formula & space group & system & method & result \\
\hline
LaCu2BiO2Se2 & P4mm & +1% biaxial strain in the (100) plane & HSE06 & unit-cell edge length c 9.006 angstrom; ρ 7.660 g/cc; nearest-neighbor distance averaged over all atoms 2.416 angstrom; shortest bond length from O to its first coordination sphere 2.296 angstrom; maximum first-shell O–neighbour separation r$_{max}$ 2.406 angstrom; out-of-plane strain normal to (100) -0.642 % \\
NbRh5 & Cmmm & - & r²SCAN+SOC & ΔH$_{f}$ -0.37 eV/atom \\
Zr$_{3}$Hf$_{3}$Ge$_{2}$Si & No. 189 & - & HSE06 & density of states within about 0.4 eV of the Fermi energy 0.397 states/eV per atom \\
ZrScSb & No. 129 & - & BLYP & density of states within about 0.4 eV of the Fermi energy 0.924 states/eV per atom \\
Mg$_{3}$Ga$_{2}$O$_{6}$ & No. 160 & biaxially strained by -2.4% in the (0001) plane & GW (G₀W₀@HSE06) & calculated electronic band gap 5.51 eV \\
cubic RbTaO$_{3}$ & - & - & GLLB-SC & calculated electronic band gap 4.31 eV \\
rock-salt HfC & Fm-3m & - & MS-B86bl & density of states within about 0.4 eV of the Fermi energy 0.136 states/eV per atom \\
Ca$_{3}$CdO$_{4}$ & No. 65 & - & SG4 & max. Γ phonon freq. (computed cell) 464.6 cm⁻¹ \\